Computed values

monoclinic ordered Sn0.75Ge0.25Se in Cm, monoclinic, under an applied pressure of 0.5 GPa by LC-ωPBE => theoretical Eg^dir 5.114 eV
rhombohedral AgF2Na in R-3m, rhombohedral by LDA => E_f -1.92 eV/atom
tetragonal Al2N3Sc in I-4m2, tetragonal, under an applied pressure of 5 GPa by DD-r2SCANH => theoretical Eg^dir 4.170 eV
rhombohedral C6HfSi5 in R3, rhombohedral, -1.5% (0001) biaxial strain by r²SCAN => lattice strain Δd/d0 of the (0001) planes 0.856 %
δ-Al3Ni2 in P-3m1, trigonal, [0001], [11-20] shear strain component = +2.25% by r2SCAN+rVV10 => density of states within about 0.2 eV of the Fermi energy 0.234 states/eV per atom, strain energy 2.128 meV per atom, tangential stress 2.309 GPa
SrO in Pm-3m by DD-r2SCANH => theoretical Eg^dir 5.388 eV [experiment: SrO (NaCl structure, Fm-3m): smallest direct gap = 5.79 eV (2 K, at X)]
TiSn in P63/mmc, on the lattice of TiGe by PET-OMAD-S (machine-learned potential) => minimum optical phonon frequency ω_min at the Γ point (imaginary modes negative) 165.0 cm⁻¹
YGaCO in R-3m, on the lattice of YAlCO by HSE06 => theoretical Eg 1.61 eV
cubic S8SiV4 in F-43m, cubic, constrained to the V4SiSe8 lattice by LDA => density of states within about 0.4 eV of the Fermi energy 0.631 states/eV per atom, degree of spin polarisation around EF 6.06 %, max. atomic spin moment ms 0.445 Bohr magnetons
hexagonal CuIn in P63/mmc, hexagonal, under an applied pressure of 5 GPa by PBEsol => average volume per atom 17.4 Å³/atom
tetragonal Al2BInN4 in P-42m, tetragonal, under an applied pressure of 10 GPa by PBEsol+D3 => theoretical Eg^dir 2.330 eV
NiRu3Co4 in C222 by r2SCAN+rVV10 => theoretical Eg 0.00 eV